Computed values

Ni6Fe (space group R-3m), Mn dopant on a Ni site (site 1 of 3), 4.17% Mn by DFT-PBE -> average DOS within approximately ±0.4 eV of the Fermi level 1.340 states/eV per atom, spin polarization P close to the Fermi level -55.52 %, net spin magnetization integrated over the cell 27.77 μ_B, maximum local spin moment 3.071 μ_B
ScGe2SbTe5 (space group P3m1), neutral Te monovacancy (next to 3 Sb), 36-atom cell, from the pure elements by rVV10 (remark: doubtful) -> E_form 1.7 eV
W2Ti (space group C2/m), (110) facet, 7.8 Å film by r2SCAN+SOC -> average DOS within approximately ±0.2 eV of the Fermi level 1.026 states/eV per atom
W3TaSi8 (space group P4/mmm), neutral Si monovacancy (next to 5 Si, 2 Ta and 3 W), 24-atom cell by DFT-r2SCAN -> average outward relaxation of the first-neighbor shell around the defect -0.012 angstrom, maximum host-atom displacement 0.108 angstrom
VNb4Ta3N8 (space group Cm) by DFT-r2SCAN -> atomic volume 11 Å3/atom
KAlF4 (space group I-4m2) by SevenNet-0 (machine-learned potential) -> formation enthalpy -3.2 eV/atom
NbVN2 (space group P-6m2) by DFT-PBE -> formation enthalpy -1.1 eV/atom
In3AlNP3 (space group Amm2), neutral In vacancy (next to 1 N), 32-atom cell by DFT-PBE -> maximum host-atom displacement 0.756 angstrom
Ti2Si3C5 (space group R3m), neutral Ti monovacancy (site 1 of 2), 40-atom cell, from the pure elements by DFT-PBE -> E_form 7.0 eV
ordered Si0.5Ge0.25Sn0.25 (space group P3m1), (11-20) facet, 6.2 Å film, hydrogen-capped by DFT-PBEsol -> theoretical band gap 1.7 eV
ordered PdGe0.5Si0.5 (space group Pmc21) by DFT-PBEsol -> theoretical density 8.571 g/cm³, avg. NN distance r_NN 2.456 angstrom, length of lattice vector a 3.478 angstrom, b-axis lattice constant 6.164 angstrom, lattice parameter c 5.668 angstrom, avg. distance from Pd to its 10 NNs 2.688 angstrom
AlBN2 (space group Cm) by DFT-HSE06 -> theoretical largest energy gap near the Fermi level 4.230 eV, theoretical ε(lowest unoccupied) − ε(highest occupied) 4.230 eV
MoW2S3Se3 (space group Cm) by DFT (LDA) -> theoretical E_g (direct) 1.357 eV
rutile-type manganese(II) fluoride by HSE03 (remark: not the ground state) -> magnetization M 1.7 μB/atom
ordered InSb0.5P0.5 (space group P3m1) by DFT-PBE -> length of lattice vector a 4.439 angstrom, lattice parameter c 7.332 angstrom, theoretical density 5.075 g/cm³, avg. NN distance r_NN 2.661 angstrom, avg. distance from Sb to its 4 NNs 2.815 angstrom
Co4SiGe3 (space group Cm) by DFT-PBEsol (remark: without LO-TO splitting) -> maximum zone-center phonon frequency (no LO-TO splitting) 441 cm⁻¹
ordered Cd0.2Zn0.8S0.8Se0.2 (space group R3m), (11-20) facet, 7.8 Å film by DFT-PBE -> EA 3.8 eV
ordered Cd2P3I0.5Cl0.5 (space group C2) by DFT-PBE -> theoretical density 4.589 g/cm³, avg. NN distance r_NN 2.450 angstrom, length of lattice vector a 8.256 angstrom, b-axis lattice constant 9.303 angstrom, lattice parameter c 7.632 angstrom, interaxial angle β in the conventional cell 99.94 deg
NbTa2Ti3C6 (space group C2/m), (100) facet, 4.7 Å film by DFT-PBE -> surface formation energy 3.6 J m-2
CsCl-type cesium hydride, (110) facet, 10.9 Å film by HSEsol -> ionization potential 3.5 eV
MoSTe, Br dopant on a Te site in a sheet, 1 in 12 by DFT-PBEsol -> length of lattice vector a 3.302 angstrom, z_max − z_min of the atomic positions 3.420 angstrom, average bond length at the dopant site (3 nearest neighbors) 2.588 angstrom, ΔA_atom/A_atom -0.747 %
SnTiGe4O12 (space group C2) by DFT-PBEsol -> m_h* (harmonic average over directions) 2.456 mₑ, highest Gamma-point phonon wavenumber of the calculated cell 936.8 cm⁻¹, mixing energy relative to TiGe2O6 and SnGe2O6 in the C2/c structure -1.737 meV/atom
Sr2ZrTiO6 (space group I4/m), (100) surface, 11.2 Å film by DFT-PBE -> ionization potential 6.2 eV
Ni2Pt4IrCoSi8 (space group Cm) by DFT-r2SCAN (remark: doubtful: it includes the strain energy of another functional's geometry) -> formation enthalpy -0.6 eV/atom